Calculated properties

compound  symmetry  case  method  remark  result
amorphous In-Ga-Zn-O (In:Ga:Zn = 1:3:2)  -  In atom (neighbours O at 2.00, 2.05, 2.06 and 2.07 Å; nearest metal Zn at 2.79 Å; 4.63 Å from the defect) at an O vacancy (charge +1; the missing O was bonded to 2 In and 2 Zn; nearest metals In at 2.0 Å, Zn at 2.1 Å, Zn at 2.3 Å, In at 2.8 Å and Zn at 3.2 Å)  HSE06 on r2SCAN geometries  not checked against measurements; a learned potential made the glass; this method's Ga and In couplings were 30 to 70% too small in two measured radicals; the isotropic part lacks core polarization; this form is never the stable one in HSE06  ¹¹⁵In isotropic hyperfine coupling constant 40.6 MHz; principal value of A(¹¹⁵In) with the smallest magnitude 39.1 MHz; principal hyperfine parameter A_ii of ¹¹⁵In (second largest in magnitude) 39.4 MHz; A_max(¹¹⁵In) (hyperfine principal value of largest magnitude) 43.2 MHz
the reaction HF* + O* → OH* + F* on Si-terminated tetragonal WSi2(112)  -  -  r2SCAN+rVV10//rev-vdW-DF2  not checked against measurements; the surface itself rearranges  reaction energy at infinite separation of the adsorbed species -2.10 eV
Pca2_1 Hf0.5Zr0.5O2 (100) slab in vacuum (6 cation layers)  -  polar axis c, Hf and Zr in alternate planes, 1×2 cell, bare, doped with 2 Y for Hf and 1 O vacancy per 51 Å² cell, dopants in the outermost cation layer at the face with the lower vacuum level before doping  LDA on r2SCAN+rVV10 geometries  the same calculation in r2SCAN+rVV10 missed its lab check; the doped film is only metastable; the doped film is only metastable with the dopants in the middle  segregation energy relative to the middle of the film (negative = favorable) -0.527 eV per Y
corundum (Al2O3)  -  Zr–C defect pair (ZrAl–CO), charge -1, C1 symmetry, local vibrational mode: the highest of 2  RPBE at r2SCAN's lattice  its lab check passed, but had no case like this  ν_harm 1038 cm⁻¹
bare β-Si3N4(0001)  -  Ru atom (bonded to H and 9 C, and to Si of the surface) of intact adsorbed RuCp2, coverage 0.67 per nm²  PBEsol ΔSCF on r2SCAN+rVV10 geometries  not checked against measurements; the surface is metastable, as it has a lower form; partly dissociated, with a bond stretched by over 18%; less sure, as electrons probably drifted into a level that the hole pulls down; less sure for a transition metal in a compound  core-level Ru 3d5/2 binding-energy shift (relative to Ru bonded to 10 C in gaseous RuCp2) 1.55 eV
amorphous ternary oxide containing gallium and zinc in a mole ratio of 2 to 1  -  O atom (bonded to 2 Ga and 2 Zn at 1.86 to 2.11 Å), defect-free, quenched sample 2  HSE06 on r2SCAN geometries  such values missed their lab check; a learned potential made the glass  nuclear quadrupole coupling constant C_Q of ¹⁷O 3.62 MHz
N interstitial at the asymmetric Σ75 (3 -4 0)/(2 -11 10) grain boundary in fcc Cu (misorientation 52.2°)  -  site ranked 82 of 90 from the most stable by a learned potential, 1.04 solute atoms per nm²  r2SCAN + Landauer transport  this method missed its lab check on pure metals' clean boundaries  solute-induced increase in specific grain boundary resistance 0.138 fΩ m²; resistance–area product (RA) 0.334 fΩ m²; mean electron reflectivity 28.1 %; Landauer conductance per unit area 0.8404 ×10¹⁵ S/m²
clean Mo(110)  -  O atom (bonded to 3 Mo of the surface; one of 2 alike) of reacted RuO4 (split into ORu (on Mo) and 3 × O (on Mo)), coverage 0.89 per nm²  r2SCAN ΔSCF on r2SCAN+rVV10 geometries  its lab check passed, but had no case like this; other products may be lower  O 1s core-electron binding energy (CEBE) from E_F on a scale anchored to one measured line 530.16 eV
gas-phase dissociative ionization e⁻ + CH2=CHCN → C2H3 + CN⁺ + 2 e⁻  -  parent molecule: acrylonitrile  PBE0-D3(BJ)//ωB97X-D3(BJ)  -  thermodynamic threshold (T = 0 K) 19.70 eV
orthorhombic ZrSi2  Cmcm  Cl interstitial (Cl_i)  r2SCAN + defect scattering theory  not checked against measurements; a host atom left its site as it relaxed; another form has nearly the same energy  orientationally averaged specific residual resistivity (dilute limit) 67.1 μΩ cm per at.%; dilute-limit defect resistivity per at.% for current along a 45.0 μΩ cm per at.%; specific residual resistivity along the b axis (dilute limit) 129 μΩ cm per at.%; residual resistivity increase per at.% of defects along [001], dilute limit 27.5 μΩ cm per at.%
substitutional P at the Si site 2.5 Å below the Ni/Si-terminated NiSi(111) surface  -  axes b < a < c  r2SCAN+rVV10 on rescaled rev-vdW-DF2 geometries  the same calculation in rev-vdW-DF2 missed its lab check on pure metals  substitutional impurity formation energy (μ_P set by gaseous PH3 minus 3/2 H2, μ_Si by bulk solid Si) -0.10 eV; energy of the impurity at this site relative to the same kind of site 4.9 Å deep (negative means more stable here) -0.06 eV
amorphous In-Ga-Zn-O (In:Ga:Zn = 2:1:2)  -  Zn atom (bonded to 3 O and 1 H; to 4 O without the defect; 1.74 Å from the defect) at an O vacancy holding one H (charge -1; as H on metal; the missing O was bonded to 1 In, 1 Ga and 2 Zn; nearest metals Ga at 1.5 Å, In at 1.9 Å, Zn at 2.2 Å, In at 3.0 Å and In at 3.6 Å)  DFT-r2SCAN  not checked against measurements; a learned potential made the glass; metals trap two of the electrons, and in HSE06 such forms are almost never as stable as charge +1; without the cell's charged background, about 0.2 eV higher per unit of positive charge; with the core hole its sign may differ  Zn 1s binding energy shift without final-state effects, relative to the Zn average in the defect-free film 0.68 eV; ΔE_B(Zn 1s, initial state) with respect to the same site in the defect-free cell 0.65 eV